Q: What does HSE06@PBE give for ordered LiTa0.5Nb0.5O3 (R3, No. 146) (-3% uniaxial strain parallel to [0001])?
A: The calculated bandgap energy is 5.52 eV.

Task: estimate the r2SCAN+rVV10 result for antimony tritelluride (Sb2Te3) (R-3m, No. 166) (under biaxial strain of -1.5% in the (0001) plane).
Answer: calculated bandgap energy 0.40 eV
Measurements on unstrained Sb2Te3 (tetradymite, R-3m) find a band gap of 0.3 eV (298 K).

Task: estimate the DFT-LDA result for Sr2ZrSnO6 (I4/m).
Answer: calculated bandgap energy 4.08 eV

Task: estimate the DFT (PBE) result for CdInTeSe (P4/mmm) (+4.5% uniaxial strain along [110]).
Answer: calculated bandgap energy 0.00 eV

Task: estimate the r2SCAN+D3(BJ)-ATM result for VHfS4 (P2/m, No. 10).
Answer: calculated bandgap energy 0.00 eV

Q: What does DFT (PBE) give for ordered In0.25Sc0.75N (Pm, No. 6) (with the lattice vectors of InGa3N4)?
A: The calculated bandgap energy is 3.03 eV.

Q: What does r2SCAN+rVV10 give for antiperovskite Ca3SnO (shear strain of +6.75% between the [001] and [110] directions) (remark: doubtful: the gap is so narrow that the bands may be crossed or inverted)?
A: The calculated bandgap energy is 0.04 eV.

Task: estimate the HSE06@PBE result for ordered MgCdPBr0.5Cl0.5 (C2, No. 5) (+1.5% uniaxial deformation along [010], cell otherwise fixed).
Answer: calculated bandgap energy 2.45 eV

Q: What does GW (G0W0 from PBE) give for ordered Mg0.5Zn0.5S0.5Se0.5 (P3m1, No. 156)?
A: The calculated bandgap energy is 2.84 eV.

Task: estimate the GW (G0W0 from PBE) result for ordered Sn0.5Ge0.5S (Pmn21, No. 31).
Answer: calculated bandgap energy 1.03 eV

Task: estimate the DFT (PBE) result for Te2GeO6 (P21/c, No. 14) (+2% uniaxial strain parallel to [001]).
Answer: calculated bandgap energy 3.56 eV

Task: estimate the PBE0@PBE result for SiO2 (P6422) (+1.5% biaxial strain in the (0001) plane).
Answer: calculated bandgap energy 8.09 eV
As measured, unstrained SiO2 (amorphous, fused silica) has a band gap of 9.0 eV (298 K).